First-principles data

The (100) surface of PdNiGeSi [Pmn21] (5.2 Å film) was studied in MACE-MPA-0 (machine-learned potential), where its surface energy equals 1.30 J/m2. A (1 1 1)-oriented surface of purple gold (Al₂Au) (t_film = 10.4 Å) was studied in PET-OMAD-S (machine-learned potential), where its surface energy equals 1.07 J/m2.